Simulation summary

According to DFT-r2SCAN, Na substituting for Al (4-fold site) in Ca2Al2O5 (Ima2) (1 in 8) has a lattice constant a of 14.90 angstrom, a lattice constant b of 5.347 angstrom, a unit-cell parameter c of 5.222 angstrom, an average distance from the dopant site to its 4 nearest neighbors of 2.167 angstrom and a ΔV_atom/V_atom of 2.452 %.